Calculated properties

| Formula | Symmetry | System | Theory | Result |
|---|---|---|---|---|
| WO3 | P212121 | - | PBEsol | unit cell dimension a 5.297 Å; lattice parameter b 5.346 Å; c-axis lattice parameter 7.709 Å |
| Y$_5$Ge$_3$C | P6$_3$/mcm, no. 193 | As at the Ge position (As$_{\mathrm{Ge}}$), 1 in 12 | r2SCAN | unit cell dimension a 8.473 Å; c-axis lattice parameter 6.523 Å; mean dopant-site bond length (CN = 7) 3.040 Å; ΔV$_{atom}$/V$_{atom}$ -0.271 % |
| vanadium molybdenum sulfide (VMo$_2$S$_4$) | P$\bar{1}$, no. 2 | - | PBEsol | unit cell dimension a 3.140 Å; lattice parameter b 5.949 Å; c-axis lattice parameter 6.486 Å |
| 1T-tantalum disulfide | - | Ru at the Ta position (Ru$_{\mathrm{Ta}}$), 11.1% Ru | r²SCAN+rVV10 | unit cell dimension a 3.362 Å; c-axis lattice parameter 5.962 Å; mean dopant-site bond length (CN = 6) 2.436 Å; ΔV$_{atom}$/V$_{atom}$ 0.177 % |